compound & space group & case & functional & remark & result \\
\hline
LiGeBO$_4$ & I-4, tetragonal & B monovacancy & r2SCAN with HSE06 band edges & further charges may be stable & unpaired-electron count n$_{unp}$ at a net charge of +3 0.00; unpaired-electron count n$_{unp}$ at a net charge of +1 0.00; unpaired-electron count n$_{unp}$ at a net charge of 0 1; unpaired-electron count n$_{unp}$ at a net charge of -2 1; unpaired-electron count n$_{unp}$ at a net charge of -3 0.00 \\
calcium zinc oxide (Ca$_5$ZnO$_6$) & C2/m, monoclinic & Zn interstitial & r2SCAN with HSE06 band edges & further charges may be stable & unpaired-electron count n$_{unp}$ at a net charge of +2 0.00; unpaired-electron count n$_{unp}$ at a net charge of +1 1; unpaired-electron count n$_{unp}$ at a net charge of 0 0.00 \\
ordered Ga$_{1.5}$Al$_{0.5}$O$_3$ & P-1, triclinic & Mg on the Ga site, site 2i at 0.08 0.32 0.19 & r2SCAN with HSE06 band edges & further charges may be stable & unpaired-electron count n$_{unp}$ at a net charge of 0 1; unpaired-electron count n$_{unp}$ at a net charge of -1 0.00 \\
magnesium zinc phosphide (Mg$_2$ZnP$_2$) & P3m1, trigonal & Eu on the Zn site & r2SCAN with HSE06 band edges & - & unpaired-electron count n$_{unp}$ at a net charge of +1 6; unpaired-electron count n$_{unp}$ at a net charge of 0 7 \\
Hf$_2$N$_2$Se & P6$_3$/mmc, hexagonal & Hf monovacancy & r2SCAN with HSE06 band edges & - & unpaired-electron count n$_{unp}$ at a net charge of -3 1; unpaired-electron count n$_{unp}$ at a net charge of -4 0.00 \\
SrHg$_2$O$_2$Cl$_2$ & P2$_1$/c, monoclinic & N on the O site, site 4e at 0.33 0.08 1.0 & r2SCAN with HSE06 band edges & - & unpaired-electron count n$_{unp}$ at a net charge of +2 1; unpaired-electron count n$_{unp}$ at a net charge of +1 0.00; unpaired-electron count n$_{unp}$ at a net charge of 0 1; unpaired-electron count n$_{unp}$ at a net charge of -1 0.00 \\
ilmenite-type ZnTiO3 & R-3 & Cl on O's site & r2SCAN with HSE06 band edges & further charges may be stable & unpaired-electron count n$_{unp}$ at a net charge of +1 0.00; unpaired-electron count n$_{unp}$ at a net charge of 0 1 \\
orthorhombic Cu$_2$CdGeSe$_4$ & - & antisite Cu on the Ge sublattice & r2SCAN with HSE06 band edges & further charges may be stable & unpaired-electron count n$_{unp}$ at a net charge of 0 1; unpaired-electron count n$_{unp}$ at a net charge of -1 0.00 \\